With r²SCAN, we obtain for trigonal ZrSn2O6 in P-31m, no. 162 an ab-plane effective electron mass of 0.41 mₑ and a m_e*[001] of 0.43 mₑ.

Calculations on monoclinic K2ZrSi2O7 in P2_1/c, no. 14 with r²SCAN yield a b-axis electron effective mass of 1.3 mₑ, an electron mass 3° off the a-axis of 2.2 mₑ and an effective mass of electrons at an angle of 3° to the normal of the ab plane of 4.9 mₑ.

With r²SCAN, we obtain for hexagonal Ba3HoRu2O9 in P6_3/mmc, no. 194 an ab-plane effective electron mass of 6.5 mₑ.

Calculations on tetragonal Rb2PoI6 in I4/m, no. 87 with r2SCAN+rVV10 yield an ab-plane effective electron mass of 0.60 mₑ and a m_e*[001] of 0.48 mₑ.

Calculations on monoclinic Ba5Cd2Sb4O2 in C2/m, no. 12 with r2SCAN+rVV10 yield a b-axis electron effective mass of 0.14 mₑ, an electron effective mass along a direction 2° from [10−1] of 0.78 mₑ and an effective mass of electrons at an angle of 22° to the normal of the ab plane of 2.2 mₑ.

Calculations on monoclinic Ca2SiS4 in P2_1/m, no. 11 with r²SCAN yield a m_e* at 4° from c of 0.47 mₑ, an electron eff. mass (4° off the (100) normal) of 0.78 mₑ and a b-axis electron effective mass of 0.84 mₑ.

With r2SCAN+rVV10, we obtain for CsRbPdCl4 in Pmmm a b-axis electron effective mass of 0.84 mₑ, a m_e*[001] of 1.2 mₑ and an electron effective mass along the a axis of 25 mₑ.

Calculations on triclinic C4H7N5O in P-1, no. 2 with r2SCAN+rVV10 yield an electron effective mass along a direction 14° from [1−10] of 1.4 mₑ, an electron effective mass along a direction 10° from [101] of 2.5 mₑ and an electron effective mass along a direction 13° from [11−1] of 4.4 mₑ.

Calculations on rhombohedral LuI3 in R-3, no. 148 with r2SCAN+rVV10 yield an ab-plane effective electron mass of 0.90 mₑ and a m_e*[001] of 42 mₑ.

With r2SCAN+rVV10, we obtain for monoclinic K3ScNp2Te6 in C2/m, no. 12 a b-axis electron effective mass of 0.56 mₑ, an electron effective mass along the a axis of 0.64 mₑ and an effective electron mass along c* of 1.0 mₑ.

Calculations on trigonal CaHfWO6 in P-31c, no. 163 with r²SCAN yield an ab-plane effective electron mass of 2.4 mₑ and a m_e*[001] of 4.2 mₑ.

With r²SCAN, we obtain for VFe4AlSi2 in R-3m an ab-plane effective electron mass of 3.7 mₑ and a m_e*[001] of 3.7 mₑ.